[r2SCAN] Ca2LiSiN3 (C2/c, #15): total magnetic moment per atom = 0.0 μB per atom
[r2SCAN] TlPb2Sb (P4/nmm): volumetric mass density = 9.95 g cm⁻³, formation energy ΔE_cp relative to the most competing phases = 74 meV atom⁻¹, N(E_F) = 0.45 per eV per atom